RPBE run on a Si dangling bond (backed by two N and one O) near the interface of Si4O5N2 on Si(001), 1.9 Å into the amorphous Si4O5N2 from interface 1, total charge 0, reaction: Si• + H2S → Si-SH + H (remark: one path at one site in one model; not checked against measurements) finished: energy of the reaction-path starting point relative to the neutral dangling bond and H2S at infinite separation = 0.44 eV, final-state energy relative to the isolated neutral dangling bond and gas-phase H2S = 1.18 eV
LC-ωPBE run on threefold-coordinated Si atom with one dangling bond and three Si neighbours, near the interface between HfSiO4 and Si(001), 0.6 Å into the Si from interface 1, the upper (001) face of Si against HfSiO4, total charge 0, reaction: Si• + H2S → Si-SH + H (remark: one path at one site in one model; the released atom ends up bonded, not free; an end point may not be fully relaxed; the path dips below its start; not checked against measurements) finished: energy of the reaction-path starting point relative to the neutral dangling bond and H2S at infinite separation = 0.60 eV